Calculated properties

Compound, Symmetry, Case, Functional, Remark, Principal ²⁵Mg hyperfine value (smallest in size) [MHz], Principal ²⁵Mg hyperfine value (middle in size) [MHz], Principal ²⁵Mg hyperfine value (largest in size) [MHz]
MgO, Fm-3m, "Li on Mg's site next to a vacancy of O, charge 0, spin 1/2, about C4v symmetry, nucleus: Mg with 5 O at 2.03 to 2.09 Å, with the most spin", HSE06, the isotropic part lacks core polarization, -14.5, -14.5, -19.8